amorphous In-Zn-O with In:Zn = 1:5, O atom (bonded to 1 In and 3 Zn at 1.96 to 2.22 Å), quenched, defect-free, sample ID 6
functional: r²SCAN with semicore states
remark: such values missed their lab check; a learned potential made the glass
¹⁷O quadrupole coupling constant (C_Q): 2.75 MHz

AlAs in F-43m, interstitial Cu at the As core of the 30° Shockley partial, Burgers vector 1/6⟨112⟩, line along ⟨110⟩, glide plane (111), core structure: glide set, with its core atoms paired along the line, one defect per 16.1 Å of line
functional: HSE06 on r²SCAN geometries
remark: the same calculation in r2SCAN missed its lab check in Si; includes the potential of a charged line, which depends on the cell
defect–dislocation binding energy at midgap E_F, q = -1 at the core and q = +1 in the bulk, positive for attraction: 1.03 eV
segregation energy to the dislocation for charge state +1, sign chosen so that positive means attraction: -0.10 eV
segregation energy to the dislocation for charge state -1, sign chosen so that positive means attraction: 3.23 eV

oxygen vacancy near the interface between Al2O3 and In-terminated InAs(001), 0.4 Å into the amorphous Al2O3 from interface 1, the upper cation-terminated (001) face of InAs against Al2O3, total charge 0, reaction: the O vacancy + H2 → 2 H on its cations
functional: r²SCAN+rVV10
remark: one path at one site in one model; the H2 is bound to the site; an end point may not be fully relaxed; may include a change elsewhere in the stack; not checked against measurements
apparent activation energy relative to the separated neutral site and gas-phase H2: 0.41 eV
E_FS relative to neutral site + H2(g): -0.49 eV

hydroxylated monoclinic HfO2(001) surface (7.6 bridging OH/nm²), F atom (bonded to C, and to Hf of the surface) of intact adsorbed hexafluoroacetylacetone (enol), adsorbed at an areal density of 0.95/nm²
functional: HSE06 ΔSCF on r²SCAN+rVV10 geometries
remark: not checked against measurements; at best metastable, as a reacted form is lower
F 1s core-electron binding energy (CEBE) shift referenced to an isolated Hhfac molecule (F attached to C, 1.32 Å from the adjacent heavy atom): -0.86 eV